{"compound": "amorphous Ga-Zn oxide (Ga:Zn = 2:1)", "system": "O atom (bonded to 2 Ga and 1 Zn; 2.07 Å from the defect) at interstitial H (charge +1; as a hydroxyl; nearest metals Ga at 2.5 Å, Ga at 2.6 Å, Ga at 2.7 Å, Zn at 2.9 Å and Ga at 2.9 Å)", "method": "DFT (r2SCAN)", "remark": "not checked against measurements; a learned potential made the glass; includes a lasting rearrangement of the glass; without the cell's charged background, about 0.2 eV higher per unit of positive charge; with the core hole its sign may differ", "initial-state O 1s binding-energy shift (relative to its element's mean in the defect-free film) [eV]": 0.22, "initial-state O 1s binding-energy shift (relative to the same atom without the defect) [eV]": 0.19}
{"compound": "amorphous oxide with a metal composition of In:Ga:Zn = 3:2:1", "system": "O atom (neighbours Ga at 1.92 Å (which has 4 O), Ga at 1.96 Å (4 O), Ga at 1.97 Å (4 O), In at 2.45 Å (6 O); 2.22 Å from the defect) at an O vacancy (charge +2; the missing O was bonded to 1 In and 2 Ga; nearest metals Ga at 1.9 Å, Ga at 2.1 Å, In at 2.1 Å, In at 3.3 Å and Ga at 3.5 Å)", "method": "DFT (r2SCAN)", "remark": "not checked against measurements; a learned potential made the glass; includes a lasting rearrangement of the glass; without the cell's charged background, about 0.2 eV higher per unit of positive charge; with the core hole its sign may differ", "initial-state O 1s binding-energy shift (relative to its element's mean in the defect-free film) [eV]": 1.42, "initial-state O 1s binding-energy shift (relative to the same atom without the defect) [eV]": 1.34}
{"compound": "amorphous oxide with a metal composition of In:Ga:Zn = 10:1:1", "system": "O atom (bonded to 3 In; 3.57 Å from the defect) at interstitial H (charge -1; as H on metal; nearest metals In at 1.8 Å, In at 2.8 Å, Zn at 2.9 Å, Ga at 3.2 Å and In at 3.2 Å)", "method": "DFT (r2SCAN)", "remark": "not checked against measurements; a learned potential made the glass; usually not the lowest form at this charge; includes a lasting rearrangement of the glass; without the cell's charged background, about 0.2 eV higher per unit of positive charge; with the core hole its sign may differ", "initial-state O 1s binding-energy shift (relative to its element's mean in the defect-free film) [eV]": -0.11, "initial-state O 1s binding-energy shift (relative to the same atom without the defect) [eV]": 0.31}
{"compound": "amorphous oxide with a metal composition of In:Ga:Zn = 5:1:6", "system": "O atom (neighbours Ga at 1.90 Å (which has 4 O), Zn at 2.01 Å (4 O), In at 2.08 Å (5 O), Zn at 2.18 Å (5 O)), sample 5, generated by quenching, no defect introduced", "method": "DFT (r2SCAN)", "remark": "not checked against measurements; a learned potential made the glass", "initial-state O 1s binding-energy shift (relative to its element's mean in the defect-free film) [eV]": 0.49}
{"compound": "amorphous indium-gallium oxide (1:5 In:Ga)", "system": "O atom (bonded to 1 In and 2 Ga; to 2 In and 2 Ga without the defect; 2.70 Å from the defect) at interstitial H (charge -1; as H on metal; nearest metals In at 1.8 Å, In at 2.0 Å, Ga at 2.8 Å, Ga at 2.8 Å and In at 3.2 Å)", "method": "DFT (r2SCAN)", "remark": "not checked against measurements; a learned potential made the glass; usually not the lowest form at this charge; includes a lasting rearrangement of the glass; without the cell's charged background, about 0.2 eV higher per unit of positive charge; with the core hole its sign may differ", "initial-state O 1s binding-energy shift (relative to its element's mean in the defect-free film) [eV]": -0.53, "initial-state O 1s binding-energy shift (relative to the same atom without the defect) [eV]": -0.25}
{"compound": "amorphous indium-gallium oxide (1:2 In:Ga)", "system": "O atom (bonded to 2 In and 1 Ga; 2.49 Å from the defect) at an O vacancy (charge +2; the missing O was bonded to 3 In and 1 Ga; nearest metals Ga at 2.3 Å, In at 2.3 Å, In at 2.4 Å, In at 2.7 Å and Ga at 2.9 Å)", "method": "DFT (r2SCAN)", "remark": "not checked against measurements; a learned potential made the glass; without the cell's charged background, about 0.2 eV higher per unit of positive charge; with the core hole its sign may differ", "initial-state O 1s binding-energy shift (relative to its element's mean in the defect-free film) [eV]": -0.16, "initial-state O 1s binding-energy shift (relative to the same atom without the defect) [eV]": 0.26}
{"compound": "amorphous indium-gallium oxide (2:1 In:Ga)", "system": "O atom (bonded to 3 In; 2.97 Å from the defect) at an O vacancy holding one H (charge +1; as H on metal; the missing O was bonded to 2 In and 1 Ga; nearest metals Ga at 2.0 Å, In at 2.1 Å, In at 2.2 Å, In at 3.4 Å and In at 3.6 Å)", "method": "DFT (r2SCAN)", "remark": "not checked against measurements; a learned potential made the glass; includes a lasting rearrangement of the glass; without the cell's charged background, about 0.2 eV higher per unit of positive charge; with the core hole its sign may differ", "initial-state O 1s binding-energy shift (relative to its element's mean in the defect-free film) [eV]": -0.11, "initial-state O 1s binding-energy shift (relative to the same atom without the defect) [eV]": 0.17}
{"compound": "amorphous oxide with a metal composition of In:Ga:Zn = 1:1:2", "system": "O atom (bonded to 2 In and 2 Zn; 2.94 Å from the defect) at interstitial H (charge -1; as H on metal; nearest metals Zn at 1.6 Å, Ga at 1.7 Å, Ga at 3.5 Å, In at 3.5 Å and In at 3.6 Å)", "method": "DFT (r2SCAN)", "remark": "not checked against measurements; a learned potential made the glass; usually not the lowest form at this charge; without the cell's charged background, about 0.2 eV higher per unit of positive charge; with the core hole its sign may differ", "initial-state O 1s binding-energy shift (relative to its element's mean in the defect-free film) [eV]": -0.28, "initial-state O 1s binding-energy shift (relative to the same atom without the defect) [eV]": -0.09}
{"compound": "amorphous gallium-zinc oxide (1:5 Ga:Zn)", "system": "O atom (bonded to 1 Ga and 2 Zn; 3.60 Å from the defect) at an O vacancy holding two H (charge +2; as one H on metal and a hydroxyl; the missing O was bonded to 1 Ga and 3 Zn; nearest metals Ga at 1.7 Å, Zn at 2.1 Å, Zn at 2.1 Å, Zn at 2.3 Å and Zn at 3.4 Å)", "method": "DFT (r2SCAN)", "remark": "not checked against measurements; a learned potential made the glass; without the cell's charged background, about 0.2 eV higher per unit of positive charge; with the core hole its sign may differ", "initial-state O 1s binding-energy shift (relative to its element's mean in the defect-free film) [eV]": -0.10, "initial-state O 1s binding-energy shift (relative to the same atom without the defect) [eV]": 0.08}
{"compound": "amorphous gallium-zinc oxide (1:2 Ga:Zn)", "system": "O atom (bonded to 3 Ga; 2.76 Å from the defect) at interstitial H (charge +1; as a hydroxyl; nearest metals Ga at 2.4 Å, Zn at 2.5 Å, Zn at 2.6 Å, Zn at 2.8 Å and Ga at 2.9 Å)", "method": "DFT (r2SCAN)", "remark": "not checked against measurements; a learned potential made the glass; includes a lasting rearrangement of the glass; without the cell's charged background, about 0.2 eV higher per unit of positive charge; with the core hole its sign may differ", "initial-state O 1s binding-energy shift (relative to its element's mean in the defect-free film) [eV]": 0.33, "initial-state O 1s binding-energy shift (relative to the same atom without the defect) [eV]": 0.20}
{"compound": "amorphous oxide with a metal composition of In:Ga:Zn = 1:3:2", "system": "O atom (bonded to 1 In, 1 Ga and 2 Zn; 2.81 Å from the defect) at an O vacancy holding one H (charge +1; as H on metal; the missing O was bonded to 2 Ga and 1 Zn; nearest metals Ga at 1.8 Å, Ga at 1.9 Å, Zn at 2.2 Å, Ga at 2.9 Å and Zn at 3.4 Å)", "method": "DFT (r2SCAN)", "remark": "not checked against measurements; a learned potential made the glass; without the cell's charged background, about 0.2 eV higher per unit of positive charge; with the core hole its sign may differ", "initial-state O 1s binding-energy shift (relative to its element's mean in the defect-free film) [eV]": 0.38, "initial-state O 1s binding-energy shift (relative to the same atom without the defect) [eV]": 0.26}
{"compound": "amorphous oxide with a metal composition of In:Ga:Zn = 2:1:3", "system": "O atom (bonded to 3 In and 1 Zn; 3.56 Å from the defect) at an O vacancy (charge 0; the missing O was bonded to 3 In and 1 Zn; nearest metals In at 1.9 Å, Zn at 2.3 Å, In at 2.4 Å, In at 2.5 Å and Zn at 2.8 Å)", "method": "DFT (r2SCAN)", "remark": "not checked against measurements; a learned potential made the glass; it may ionize in a larger cell; with the core hole its sign may differ", "initial-state O 1s binding-energy shift (relative to its element's mean in the defect-free film) [eV]": 0.11, "initial-state O 1s binding-energy shift (relative to the same atom without the defect) [eV]": -0.18}